Computed values

Formula	Symmetry	Case	Method	Remark	Vertical excitation energy from the VBM to the defect level, initial charge state +1 [eV]
monoclinic HfO2	P21/c	Al on Hf's site, net spin 2 μB at charge +1 and 1 μB at charge 0	hybrid DFT (HSE06)	the same atoms are lower as another defect; the host also self-traps holes; such energies were too low in their lab check	1.66